{"compound": "TiS2", "space_group": "I-42d", "method": "WC", "remark": "doubtful", "hole eff. mass (directional harmonic avg.) [mₑ]": 2.536}